First-principles data

Formula  System  Method  Remark  Bond distance R(C–H) [angstrom]  Height along the surface normal, measured from the adsorbate-free slab's topmost heavy atom [angstrom]
dehydrated a-SiO2 surface carrying free OH groups (1.4 per nm²) alongside strained, exposed Si atoms  C atom (in C4H10O3P; bonded to 2 H and 2 C; C-C 1.52 Å) of reacted BuPO3H2 (split into C4H10O3P (on Si) and H (on O)), coverage 0.69 per nm²  r2SCAN+rVV10  one small patch, and a learned potential made the glass; the surface is metastable, as it has a lower form; other products may be lower  1.10  3.2